* BC2N (space group P2221), (010) biaxial strain, ε = -0.8%: PBE lowest optical phonon frequency at Γ (imaginary shown as negative) 691.4 cm^-1, average electronic part of the relative permittivity 5.626